Computed values

| Compound | Symmetry | System | Functional | Remark | Result |
|---|---|---|---|---|---|
| free-standing Hf₀.₅Zr₀.₅O₂ slab (parent phase: polar orthorhombic Pca21, orientation: (001), cation layers: 6) | - | [001] polar axis, alternating Hf/Zr cation planes, OH⁻ adsorption on the positive face and H⁺ adsorption on the negative face, 3 of each per 53 Å² (1×2) cell | r2SCAN+rVV10 | not checked against measurements; includes the effect of the field from its faces' net charge | surface excess stress per side of the slab, parallel to the 5.04 Å cell axis (negative if compressive) 1.58 N/m; excess in-plane normal force per unit width per face perpendicular to the 5.04 Å cell edge (positive in tension) 0.78 N/m; unsigned excess shear stress τ per film face along the cell's 5.04 Å side 1.41 N/m |
| amorphous phase of InGaZnO₄ (270 K/ps quench) | - | Zn atom (bonded to 4 O at 1.96 to 2.01 Å), quenched structure 6, no defects | LAK on r2SCAN geometries | such values missed their lab check; a learned potential made the glass | QCC C_Q for Zn-67 24.9 MHz |
| gas-phase reaction MoO2I2 → MoOI2 + O | - | - | CCSD(T)//PBE0-D3(BJ) | not checked against measurements | bond-breaking enthalpy at 298 K 585.9 kJ mol⁻¹ |
| clean W(110) surface | - | reaction Ru(EtCp)2 → Ru(EtCp)* + EtCp* (Ru(EtCp)2 = bis(ethylcyclopentadienyl)ruthenium) at a full inhibitor layer of ethanol (bound by EtOH → C2H5O* + ½ H2; 6.7 per nm²), slab cell with a surface area of 1.48 nm² | rev-vdW-DF2//r2SCAN+rVV10 | not checked against measurements; from a constrained structure, not a true saddle; the inhibitors move aside, over an unknown barrier | E_TS − E(separated reactants) 7.15 eV; activation barrier from the adsorbed state 7.72 eV; E_TS(inhibited) − E_TS(uninhibited), each at its best site 10.03 eV |
| reaction Sc(cyclo[C(CH2)CHCHCHCH])* → Sc* + cyclo[C(CH2)CHCHCHCH]* on Al/Sc-terminated Al3Sc(111) precovered with 12.1 N per nm² | - | lateral cell area: 1.16 nm² | harmonic transition-state theory on optB88-vdW//rev-vdW-DF2 | the same calculation in rev-vdW-DF2 missed its lab check on clean surfaces' barriers; the surface itself rearranges; the layer rearranges into a lower form than its reference; the layer has a lower arrangement that the search missed; counts from the reactant's rearranged layer; the top may be too high, as its layer is in a higher form than the reactant's; may include a further rebuilding of the surface | lg(k_fwd/s⁻¹) at 200 °C -15.7; lg(k_fwd/s⁻¹) at 300 °C -10.7; lg(k_fwd/s⁻¹) at 400 °C -7.2 |
| the gas-phase dissociation InCl2(dmae)⁻ → InCl(dmae) + Cl⁻ | - | dmae: 2-dimethylaminoethoxo | ωB97M-V//ωB97X-D3(BJ) | not checked against measurements | energy of dissociation at 0 K 1.72 eV |
| TiI₄* → TiI₃* + I* on Si-terminated C54-TiSi₂(111) with 10.3 Cl/nm² preadsorbed | - | lateral cell area: 1.36 nm² | harmonic transition-state theory on optB88-vdW//rev-vdW-DF2 | the same calculation in rev-vdW-DF2 missed its lab check on clean surfaces' barriers; the surface itself rearranges; the layer rearranges into a lower form than its reference; it may split as it lands; the layer has a lower arrangement that the search missed; counts from the reactant's rearranged layer; the top may be too high, as its layer is in a higher form than the reactant's; may include a further rebuilding of the surface; may be too fast, as any rise to the separated fragments isn't counted | lg(k_fwd/s⁻¹) at 200 °C -2.5; lg(k_fwd/s⁻¹) at 300 °C 0.1; lg(k_fwd/s⁻¹) at 400 °C 1.9 |
| Mg-doped wurtzite ZnO with Mg on 33.3% of cation sites | - | (0001)-oriented film at 0% biaxial strain, single Zn₃₂Mg₁₆O₄₈ special quasirandom structure | r2SCAN+rVV10 | not checked against measurements | open-circuit longitudinal sound velocity along the c axis 6.86 km s⁻¹ |
| diamond-cubic Ge | Fd-3m | vacancy of Ge next to interstitial O, at the measured lattice, charge -1, spin 1/2, about Cs symmetry, nucleus: Ge with 3 Ge at 2.46 to 2.55 Å, with the most spin | HSE06 hybrid DFT | probably depends on the cell's size; sensitive to the k-mesh; the isotropic part lacks core polarization | germanium-73 hyperfine tensor eigenvalue closest to zero -225 MHz; germanium-73 hyperfine tensor eigenvalue with the middle absolute value -226 MHz; principal component of A(⁷³Ge) with the largest absolute value -250 MHz |
| clean Ru(0001) surface | - | Al atom (bonded to 3 Cl, and to 3 Ru of the surface) of intact adsorbed AlCl3, surface coverage 0.99 nm⁻² | r2SCAN on r2SCAN+rVV10 geometries | at best metastable, as a reacted form is lower | ground-state q_Bader(Al) 2.19 e; QTAIM charge of Al in the presence of the core hole, including the hole's charge 1.64 e; number of electrons gained by the adsorbate on core-hole formation from Bader analysis, which overestimates the charge transfer 1.30 |
| the gas-phase dissociation triaz → (CH3)2CHNNNC(CH3)2 + H | - | parent molecule: the neutral radical of the 1,3-diisopropyltriazenido ligand | r2SCAN-D4//ωB97X-D3(BJ) | not checked against measurements | 0 K bond dissociation energy 1.77 eV |
| 180-degree domain wall lying in (010) in ferroelectric Pca21 Hf₀.₁₂₅Zr₀.₈₇₅O₂ | - | tetragonal distortion pattern preserved across the wall, polar layers aligned, single random configuration of 216 sites | LDA on r2SCAN+rVV10 geometries | not checked against measurements; a lower form on the path isn't counted | domain wall formation energy per unit area 362 mJ/m²; mean barrier for the wall to move one step, held flat (with oxygen staying in its cation tetrahedron) 12 mJ/m² |
| stack of ZrO₂ (monoclinic, (010) orientation) between TiN(001) electrodes with its oxygen content raised by 5.5 atoms/nm² | - | Ti atom (bonded to 1 O at 1.98 Å and 5 N at 2.09 to 2.14 Å; 2.2 Å from the defect's centre; in the electrode's outer plane) at an O vacancy (2.0 Å into the monoclinic ZrO2(010) from the electrode's outer plane) in a stack | LAK ΔSCF on r2SCAN geometries | atoms' shifts narrowly missed their lab check; one small model of the interface; includes a wider rearrangement of the stack; atoms move off their sites; the defect has rebonded away from its first site | Ti 2p3/2 CEBE (zero at E_F, scale calibrated to one measured line) 455.82 eV; Ti 2p binding energy shift with respect to the average peak position within the electrode without the defect 0.90 eV |
| wurtzite Al₀.₇₅Sc₀.₂₅N(0001) film sandwiched between N-terminated TaN(111) electrodes under short-circuit conditions | - | film thickness 8 cation planes, less abundant cation ordered in zigzag chains, rock-salt-structured TaN strained in-plane to match the film, atomically sharp interfaces, single-domain state | r2SCAN+rVV10 | not checked against measurements; an electrode reconstructed | zero-field surface-normal polarization of the local structure at mid-thickness (layered hexagonal P6₃/mmc phase taken as P = 0) 119.5 μC cm⁻²; electric displacement at the centre of the film 120.8 μC cm⁻²; through-thickness strain in the middle of the film relative to bulk strained to the same in-plane lattice 0.2 % |
| monoclinic hafnium dioxide | No. 14 | N in an interstitial position (Nᵢ), charge +2, C1 symmetry, atom: the defect's N, with 2 O and 4 Hf as neighbours | r2SCAN meta-GGA | - | largest eigenvalue of the on-site force-constant matrix (all other atoms held fixed) 41.9 eV/Å²; on-site IFC (intermediate axis, other atoms fixed) 29.2 eV/Å²; on-site IFC (softest axis, other atoms fixed) 4.59 eV/Å² |
| 4H-carborundum | - | vacancy-F pair (V_{Si}–Fᵢ), 4H polytype, charge -2, spin 1/2, on the quasi-cubic site of Si, about Cs symmetry, nucleus: C with 3 Si at 1.82 to 1.83 Å, with the most spin | DD-PBE0 on HSE06 geometries | - | A_iso(¹³C) 82.6 MHz; anisotropic ¹³C HFC A_aniso (A∥ = A_iso + 2A_aniso) 57.6 MHz; net spin within the atom's Voronoi cell 0.623 electrons |
| C-decorated 52.2° Σ75 (3 4̄ 0)/(2 1̄1 10) asymmetric GB of CsCl-structured RuAl | - | lowest-energy configuration found, 4.5 solute atoms/nm² | PBEsol + Landauer transport | the same calculation in r2SCAN missed its lab check on pure metals' clean boundaries; the solute changed the boundary's structure; a lower structure may exist | excess specific resistance relative to the clean boundary 0.56 fΩ m²; areal resistance 1.83 fΩ m²; mean probability of electron backscattering into the (3 4̄ 0) grain for incidence from that grain 71.4 %; mean probability of electron backscattering into the (2 1̄1 10) grain for incidence from that grain 71.5 %; area-normalised Landauer conductance, G/A 0.3894 ×10¹⁵ S/m² |
| amorphous TiO2 with 4.1 OH per nm² | - | trimethoxy(propyl)silane adsorbed, 1.46 nm² cell, gas at 10 Pa | transition-state theory on optB88-vdW//r2SCAN+rVV10 | not checked against measurements; one patch of a glass that a learned potential made | lg θ_eq for molecular adsorption at 250 °C, with no reactions considered -2.9 |
| Si(100)-(2×1) with H-Si-Si-H surface dimers (one H per dimer atom) | - | reaction Hacac → acac* + H* (by O-H scission, opening one of the surface's Si-Si bonds; Hacac = acetylacetone (enol)), A = 1.18 nm², P = 10 Pa | transition-state theory on HSE06-D3(BJ)//r2SCAN+rVV10 | r2SCAN+rVV10 missed its lab check on sticking probabilities; the saddle may be that of another motion; with estimated vibrations | lg(k/s⁻¹) for the reaction starting from the adsorbed state, 250 °C -0.6 |
| amorphous 2:2:1 indium-gallium-zinc oxide | - | O atom (bonded to 3 Ga at 1.84 to 1.89 Å), quenched structure 6, no defects | HSE06 on r2SCAN geometries | such values missed their lab check; a learned potential made the glass | ¹⁷O quadrupole coupling C_Q (eQV_zz/h) 4.83 MHz |
| polar orthorhombic (Pca21) ZrO2 with Mg on 3.12% of the cation sites and compensating vacancies on 1.56% of the O sites | - | (001) film at -1% biaxial strain, one quasi-random Zr31MgO63 cell | r2SCAN+rVV10 | - | Bader charge of Mg (average) 1.77 e; Bader charge of Zr (average) 2.69 e; Bader charge of O (average) -1.35 e |
| exchange reaction IrCl₃(g) + AlH₃(g) → IrHCl₂(g) + AlH₂Cl(g) | - | - | PBE0-D3(BJ)//ωB97X-D3(BJ) | not checked against measurements; strong spin-orbit coupling is left out | ΔH_rxn at 298 K -184.4 kJ mol⁻¹ |
| Ni atom dissolved interstitially in amorphous Si₃N₄ | - | net charge 0, mean of the cells | r2SCAN meta-GGA | a learned potential made the glass; charge or spin leaves the guest in some cells | q_Bader(Ni) at the migration saddle 0.07 e; saddle-point net spin moment for migration 0.5 Bohr magnetons; d_NN(Ni) at the migration transition state 1.88 Å; strain energy of the glass at the transition state of migration 1.82 eV |
| the gas-phase dissociative ionization e⁻ + ZrCl3(NC4H8) → ZrCl3⁺ + NC4H8 + 2 e⁻ | - | ligand: pyrrolidino | r2SCAN-D4//ωB97X-D3(BJ) | not checked against measurements | reaction threshold energy from thermochemistry at 0 K 11.41 eV |